Simulation summary

At the transition-state theory on r²SCAN+rVV10 level, an individual Cr adatom at the Au(111) B-step with triangular microfacets (remark: this method missed its lab check on barriers; only a scale, as the barrier is under 3 kT) shows a terrace hopping rate per path at 25 °C of 3.3e+11 s⁻¹, a terrace hopping rate per path at 100 °C of 4.8e+11 s⁻¹, a terrace hopping rate per path at 250 °C of 7.3e+11 s⁻¹ and a terrace hopping rate per path at 400 °C of 9.3e+11 s⁻¹.